Computed values

According to DFT-r2SCAN, orthorhombic Mg5TaPt6 [#65] has a number of electrons in occupied 5d states per Ta atom of 4.0, an occupied Ta 5d band center relative to the Fermi level of -3.91 eV, a number of electrons in occupied 5d states per Pt atom of 9.3 and an occupied Pt 5d band center relative to the Fermi level of -3.72 eV.
According to DFT-r2SCAN, monoclinic CaHfGe2O7 [#5] has a number of electrons in occupied 2p states per O atom of 5.1 and a DOS-weighted average of E − E_VBM over occupied O 2p states of -1.96 eV.